Calculated properties

diamond cubic Si (space group Fd-3m), Zn on Si's site next to interstitial F, charge 0, Cs symmetry / PBEsol at r2SCAN's lattice / bond length r(F–Si) at the defect centre (64-site cell, one-point Brillouin-zone sampling) 1.666 Å
dried amorphous SiO2, with strained, exposed Si and 1.4 free OH per nm², F atom (bonded to Si of the surface; one of 2 alike) of reacted HfF4 (split into F2Hf (on O) and 2 × F (on Si)), coverage 0.69 per nm² / r2SCAN+rVV10 (remark: one small patch, and a learned potential made the glass; the surface is metastable, as it has a lower form; other products may be lower) / bond length between adsorbate F and surface Si 1.57 Å / perpendicular height above the outermost heavy atom of the adsorbate-free substrate -0.4 Å